First-principles data

Within rev-vdW-DF2//r2SCAN+rVV10, the reaction Ru(cymene)(chd) → Ru(cymene)* + chd* (Ru(cymene)(chd) = (1,3-cyclohexadiene)(p-cymene)ruthenium) at a full inhibitor layer of bis(dimethylamino)dimethylsilane (bound by SiMe2(NMe2)2 → SiC4H12N* + C2H6N*; 1.1 per nm²) on clean (100) surface of TiN (1.78 nm² cell) (remark: not checked against measurements; an unconfirmed saddle; other bonds change too) is found to have a transition-state energy (relative to the separated reactants) of 1.69 eV and an activation barrier (from the adsorbed state) of 2.39 eV.